Within r²SCAN, O at the bcc Mo Σ19(116)[1-10] STGB (interstitial solute, 3.27×10¹⁴ atoms/cm²) is found to have a minimum O-Mo internuclear distance of 2.02 Å, a Q_Bader of solute O of -1.22 e and an expansion normal to the boundary relative to the clean boundary of 0.24 Å.